cubic Ni (space group Fm-3m, No. 225), (301) slab, unreconstructed, vicinal to (100)
functional: LDA on rescaled PBEsol geometries
remark: not checked against measurements
work function φ: 5.0 eV
observed: Ni (Fm-3m): work function 4.91 eV (mean of literature values)

cubic Pt (space group Fm-3m, No. 225), (465) slab, unreconstructed, vicinal to (111)
functional: RPBE on rescaled PBEsol geometries
remark: not checked against measurements
work function φ: 5.5 eV
observed: Pt (fcc, Fm-3m): work function 5.65 eV (polycrystal)

hexagonal Zr (space group P6_3/mmc, No. 194), (10-11) slab, 17.3 Å slab, relaxed in the 1×1 cell, cut between atomic planes 2.06 Å apart
functional: r2SCAN meta-GGA
remark: r2SCAN probably overstates the clean faces' magnetism
work function φ: 4.0 eV
observed: Zr (phase not stated): work function 4.1 eV (polycrystal, Richardson value with fitted prefactor, thermionic emission)

orthorhombic molybdenum carbide (Mo2C) (space group Pbcn, No. 60), (100) slab, ζ-Fe2N-type structure, axes a < c < b, 18.9 Å slab, relaxed in the 1×1 cell, a cut that shares one atomic plane's atoms between the two sides, with C outermost on both sides
functional: r2SCAN meta-GGA
work function φ: 5.0 eV
observed: Mo2C (phase not stated): work function 4.74 eV

Cu(100) with Bi in a quarter of its top layer
functional: r2SCAN+rVV10
remark: the added element's arrangement is assumed
work function φ: 4.2 eV